Computed values

Task: estimate the PBEsol result for a Zr atom occupying a Ru lattice site in RuAl2 (I4/mmm) (substituted fraction x = 1/9) (remark: doubtful).
Answer: substitution energy 3.1 eV

Task: estimate the r2SCAN result for Nb substituting for Sc (next to 10 In and 2 Sc) in Sc3In7 (P-1) (1 in 9).
Answer: substitution energy 1.3 eV

Task: estimate the PBEsol result for a Se atom occupying a N lattice site (site 3 of 3) in α-triphosphorus pentanitride (C2/c) (substituted fraction x = 1/30) (remark: doubtful: two programs disagree under PBEsol).
Answer: substitution energy 4.4 eV

Task: estimate the r2SCAN result for an In atom occupying a Pd lattice site in TiPdNi4 (F-43m) (substituted fraction x = 1/4).
Answer: substitution energy -0.5 eV

Q: What does PBEsol give for a Cu atom occupying a Co lattice site (next to 4 Co, 2 Ir and 6 Ni) in IrCo6Ni5 (Cmmm) (substituted fraction x = 1/18)?
A: The substitution energy is 0.2 eV.

Task: estimate the r2SCAN result for Zn substituting for Mg (next to 4 Ag and 2 Mg) in Sr2Mg3Ag2 (C2/m) (1 in 12).
Answer: substitution energy 0.0 eV

Q: What does r2SCAN give for a Cd atom occupying an Ag lattice site (next to 5 Ag and 5 Sc) in Sc2AuAg3 (P4mm) (substituted fraction x = 1/12)?
A: The substitution energy is 0.0 eV.

Task: estimate the vdW-DF2 result for a Cr atom occupying a Mo lattice site (next to 4 S and 2 Se) in Ta2Mo3S5Se5 (P1) (substituted fraction x = 1/6) (remark: doubtful: it includes the strain energy of another functional's geometry).
Answer: substitution energy 0.9 eV